First-principles data

Cs<sub>2</sub>CdPbO<sub>4</sub> (P1, triclinic) by B3PW91 (remark: doubtful: it includes the strain energy of another functional's geometry) => E − E(P2/m ordering) 7.679 meV/atom